First-principles data

Calculations on a surface Ge atom (bonded to 3 Ge, and to Mo of the adsorbate; 1.8 Å below the adsorbate-free surface's top heavy atom) beside the adsorbed product of the step MoO2Cl* → MoO2* + Cl* (earlier: MoO2Cl2 dissociates at its bond to Cl) on p(2×2) asymmetric-dimer reconstruction of clean Ge(100) (surface coverage 0.78 nm⁻²) with r²SCAN on r²SCAN+rVV10 geometries (remark: the product may have lower forms) yield a ground-state Bader charge of Ge of -0.12 e and a Bader charge on Ge in the core-hole state, including the charge of the hole of -0.45 e.